Calculations on ordered Mg<sub>0.5</sub>Cd<sub>0.5</sub>S<sub>0.5</sub>Se<sub>0.5</sub> (P3m1) (at p = 1 GPa) with M06-SX yield a calculated direct gap E<sub>g</sub>,dir of 2.369 eV.
With HISS, we obtain for Y2S3 (Fddd) a calculated direct gap E<sub>g</sub>,dir of 3.176 eV. In the lab, Y2S3 (monoclinic, P21/m) shows a band gap of 2.58 eV.
Calculations on ordered Mg<sub>0.75</sub>Zn<sub>0.25</sub>O (P-6m2) with DSH yield a calculated direct gap E<sub>g</sub>,dir of 6.040 eV.
With B3LYP, we obtain for ordered Mg<sub>0.5</sub>Cd<sub>0.5</sub>O (R-3m) a calculated direct gap E<sub>g</sub>,dir of 3.827 eV.
With HSE06, we obtain for ordered Cs<sub>0.5</sub>Rb<sub>0.5</sub>SrAs (P4mm) a calculated direct gap E<sub>g</sub>,dir of 1.680 eV.
Calculations on ordered Cd<sub>0.8</sub>Zn<sub>0.2</sub>S<sub>0.6</sub>Se<sub>0.4</sub> (R3m) with HSE06 yield a calculated direct gap E<sub>g</sub>,dir of 1.756 eV.
With HISS+SOC, we obtain for ordered In<sub>0.5</sub>Ga<sub>0.125</sub>Al<sub>0.375</sub>Sb (I-4m2) a calculated direct gap E<sub>g</sub>,dir of 0.791 eV.
Calculations on rutile (TiO<sub>2</sub>) (under +5.4% shear between [110] and [001]) with HSE06 yield a calculated direct gap E<sub>g</sub>,dir of 3.361 eV. In experiments on unstrained TiO2 (rutile, P42/mnm), the smallest direct gap is 3.2 eV.
Calculations on CuAl3P2Se2 (P-4m2) (+2% biaxial strain in the (001) plane) with HSE06 yield a calculated direct gap E<sub>g</sub>,dir of 1.902 eV.
With r2SCAN0, we obtain for Ag<sub>2</sub>Cu<sub>2</sub>TiTe<sub>4</sub> (I-42m) (+1.5% (001) biaxial strain) a calculated direct gap E<sub>g</sub>,dir of 2.609 eV, a total energy per atom referenced to zero strain of 2.123 meV per atom and a mean in-plane normal stress in the tension-positive convention of 0.833 GPa.
With TM, we obtain for YScAl<sub>2</sub>N<sub>4</sub> (P4mm) a calculated direct gap E<sub>g</sub>,dir of 0.293 eV.
Calculations on ordered CdS<sub>0.25</sub>Te<sub>0.75</sub> (Amm2) with B1WC yield a calculated direct gap E<sub>g</sub>,dir of 1.123 eV.